strontium magnesium diphosphate (SrMgP2O7) (C2) by LDA (remark: doubtful: it includes the strain energy of another functional's geometry) => formation enthalpy -2.92 eV/atom